DFT-PBEsol gives Pt₂Ge₃Se₅ (#166) (at 6 GPa) a calculated band gap of 0.00 eV.

SevenNet-0 (machine-learned potential) predicts that PdNi3GeSi3 (R3) has a volume per atom of 12.5 Å3/atom.